DFT results

crystal, method, energy relative to the zinc blende structure [meV/atom]
rock salt GaP, GFN1-xTB (tight binding), 348.6
NaCl-type CdS, PBE+D3(BJ), 53.13